{"compound": "gas-phase fragmentation of the HfCl3(OSiH3)⁻ anion to Cl⁻ and neutral HfCl2(OSiH3)", "method": "ωB97M-V//ωB97X-D3(BJ)", "remark": "not checked against measurements", "dissociation energy (T = 0 K) [eV]": 2.57}
{"compound": "hydroxylated β-Ga2O3(010) surface (5.8 terminal OH nm⁻², 5.8 bridging OH nm⁻²)", "system": "reaction O-H* + AlMe2(OiPr) → O-AlMe(OiPr)* + CH4 (first ligand exchange), 1.37 nm² cell", "method": "ωB97M-V//r²SCAN+rVV10", "remark": "not checked against measurements", "reactant adsorption energy (negative if bound) [eV]": -2.14, "reaction energy after desorption of the gaseous product, relative to the separated reactants [eV]": -3.62, "ΔE_rxn from the separated reactants to the separated products, at the most favourable site found [eV]": -3.93, "pre-desorption reaction energy, from separated reactants to adsorbed products [eV]": -3.76, "energy cost of desorbing the gaseous product from the surface [eV]": 0.14}
{"compound": "amorphous phase of In-Ga-Zn-O with 1:1:2 cation stoichiometry", "system": "In atom (bonded to 5 O; 2.94 Å from the defect) at an O vacancy (charge 0; the missing O was bonded to 1 Ga and 3 Zn; nearest metals Ga at 1.4 Å, Zn at 1.7 Å, Zn at 2.0 Å, Zn at 2.2 Å and In at 2.9 Å)", "method": "HSE06 on r²SCAN geometries", "remark": "such values missed their lab check, which had only other elements; a learned potential made the glass", "indium-115 quadrupolar coupling C_Q [MHz]": 294}
{"compound": "low-density a-InGaZnO4 (ρ = 4.75 g/cm³)", "system": "In atom (bonded to 5 O at 2.07 to 2.23 Å), defect-free, quenched sample 5", "method": "r²SCAN with semicore states", "remark": "such values missed their lab check, which had only other elements; a learned potential made the glass", "indium-115 quadrupolar coupling C_Q [MHz]": 461}
{"compound": "O vacancy with added N near the amorphous SiO2/amorphous InGaZnO4 interface (model 2)", "system": "3.2 Å into the amorphous InGaZnO4 from interface 1", "method": "r2SCAN meta-GGA", "remark": "one site in one model; shallow levels aren't counted", "stable charge state q at EF = EV (amorphous InGaZnO4) [e]": 1, "equilibrium charge state at EF = EC in a-InGaZnO4 [e]": -1}
{"compound": "Ru", "space_group": "P63/mmc", "system": "free-standing 1.35 nm thick (11-20) film, 10 atomic layers", "method": "r2SCAN meta-GGA", "remark": "magnetic here, unlike the bulk, perhaps spuriously; functionals differ widely on its moments", "largest local magnetic moment on any atom [Bohr magnetons]": 0.99, "minimum atomic magnetic moment m_min (negative when opposite to the largest moment) [Bohr magnetons]": -0.02, "sum of local magnetic moments per 20-atom cell [Bohr magnetons]": 3.76}
{"compound": "gaseous CoCl(PMe3)", "system": "name: chloro(trimethylphosphine)cobalt", "method": "ωB97M-V//ωB97X-D3(BJ)", "remark": "not checked against measurements; a ground state's spin is unsure", "adiabatic electron affinity EA_ad [eV]": 0.29}
{"compound": "hydroxylated α-cristobalite SiO2(101) (single silanols, 4.9 OH/nm²)", "system": "band of the O-H stretch of hydrogen-bonded OH bonded to Si (one mode per cell) at the reacting site after the step Hf-O-H* + HfCl4 → Hf-O-HfCl3* + HCl (earlier: HfCl4 binds at O-H and loses Cl as HCl, then H2O replaces the grafted group's Cl with OH, releasing HCl (three times)), 1.6 nm² cell", "method": "r²SCAN+rVV10", "remark": "the product may have lower forms", "average length of the stretching bonds [angstrom]": 0.973, "Cartesian spring constant between the bonded atoms along the internuclear axis [eV/Å²]": 43.9, "H···O hydrogen bond distance [angstrom]": 1.90}